Computed values

Formula & Space group & Theory & Elastic stiffness constant C$_{44}$ [GPa] & ν (Hill average) & Polycrystalline longitudinal elastic wave velocity v$_l$ [km/s] & Transverse acoustic velocity v$_T$ in polycrystalline form [km/s] & Elastic-constant Debye temperature T$_D$ [K] \\
\hline
Rh$_4$NiCu & P3m1 & PET-OMat-S (machine-learned potential) & 62.46 & 0.321 & 5.410 & 2.780 & 390.5 \\